| crystal | space group | case | method | remark | largest moment on an atom in PBEsol [μB] |
|---|---|---|---|---|---|
| CuPr3Si2 | #62 | compare: elements | GGA-PBEsol | 4f moments left out | 0.00 |